With rev-vdW-DF2//r2SCAN+rVV10, we obtain for the reaction O-Ge(OEt)3* + Te(SiMe3)2 → O-Ge(OEt)2(Te(SiMe3))* + SiMe3(OEt) (ligand swap with a co-reactant; following O-H* + Ge(OEt)4 → O-Ge(OEt)3* + EtOH; the grafted Ge is bonded to one O of the surface) on α-cristobalite SiO2(101) with 4.9 single silanols per nm² (1.63 nm² cell) (remark: not checked against measurements) a reactant adsorption energy (negative if bound) of -0.63 eV, an overall reaction energy ΔE (isolated reactants → isolated products) of -0.80 eV, an energy of the separated products relative to the separated reactants for the best site identified of -0.92 eV, an energy of the adsorbed products relative to the separated reactants, prior to desorption of -1.37 eV and an energy required to desorb the gaseous product of 0.57 eV.